Computed values

BeV2O6 in No. 2, temperature: 800 | PET-MAD corrected by r²SCAN, by classical dynamics | average linear thermal expansion coefficient from 300 to 800 K: -8.1 10⁻⁶/K